Q: What does WC give for Si3C in P3m1 (at 9 GPa)?
A: The electronic density of states near the Fermi level (within about 0.4 eV) is 0.302 states/eV per atom.

Task: estimate the DFT-r2SCAN result for Ta₃NbNi₂ in #42.
Answer: electronic density of states near the Fermi level (within about 0.4 eV) 0.876 states/eV per atom, maximum zone-centre vibrational frequency of the computational cell 340.3 cm-1 and formation energy referenced to the I4/mcm phases of Ta₂Ni and Nb₂Ni 1.310 meV per atom

Q: What does DFT-PBEsol give for W3Te4 in P63/m?
A: The electronic density of states near the Fermi level (within about 0.4 eV) is 0.568 states/eV per atom, the isotropic shear modulus μ (Hill approximation) is 47.36 GPa, the modulus of elasticity (Hill average) is 116.2 GPa, the elastic constant C11 is 117.2 GPa, the elastic constant C12 is 43.89 GPa and the elastic constant C13 is 41.18 GPa.

Q: What does SCAN+rVV10 give for Sn₃GeC₂Pb₂ in #160?
A: The electronic density of states near the Fermi level (within about 0.4 eV) is 0.346 states/eV per atom.

Task: estimate the BEEF-vdW result for LaSn in P21/m.
Answer: electronic density of states near the Fermi level (within about 0.4 eV) 0.842 states/eV per atom

Q: What does DFT-PBEsol give for Cu₂SnSeTe₂ in #36?
A: The electronic density of states near the Fermi level (within about 0.4 eV) is 0.343 states/eV per atom, the isotropic shear modulus μ (Hill approximation) is 19.46 GPa, the modulus of elasticity (Hill average) is 52.44 GPa, the polycrystalline Poisson's ratio ν (Hill average) is 0.347, the polycrystalline longitudinal sound velocity is 3.684 km s⁻¹ and the transverse sound velocity v_t of the polycrystalline aggregate is 1.783 km s⁻¹.

Q: What does DFT-PBEsol give for RhAu in #123?
A: The electronic density of states near the Fermi level (within about 0.4 eV) is 1.429 states/eV per atom, the spin polarisation in the vicinity of the Fermi level is -4.22 %, the largest atomic spin magnetic moment is 0.229 Bohr magnetons and the mixing energy relative to Au and Rh in the Fm-3m structure is 232.0 meV per atom.

Task: estimate the SG4 result for Ti₂MoNi in #65.
Answer: electronic density of states near the Fermi level (within about 0.4 eV) 0.928 states/eV per atom

Q: What does r²SCAN+SOC give for ZrTa₂Rh₉ in #164 (+2% uniaxial strain along [11-20], other dimensions held)?
A: The electronic density of states near the Fermi level (within about 0.4 eV) is 0.662 states/eV per atom.

Q: What does AM05 give for Co2ZrGe2 in I4/mmm?
A: The electronic density of states near the Fermi level (within about 0.4 eV) is 0.746 states/eV per atom.

Q: What does DFT-HSE06 give for Ce₂Co₂Si₅Ge in #38?
A: The electronic density of states near the Fermi level (within about 0.4 eV) is 0.443 states/eV per atom and the formation energy referenced to the I4mm phases of CeCoGe₃ and CeCoSi₃ is 1.416 meV per atom.

Q: What does DFT-PBEsol give for LaHf₂Hg₃In₆ in #12?
A: The electronic density of states near the Fermi level (within about 0.4 eV) is 0.416 states/eV per atom, the isotropic shear modulus μ (Hill approximation) is 34.09 GPa, the modulus of elasticity (Hill average) is 89.43 GPa, the polycrystalline Poisson's ratio ν (Hill average) is 0.312, the polycrystalline longitudinal sound velocity is 3.361 km s⁻¹ and the transverse sound velocity v_t of the polycrystalline aggregate is 1.758 km s⁻¹.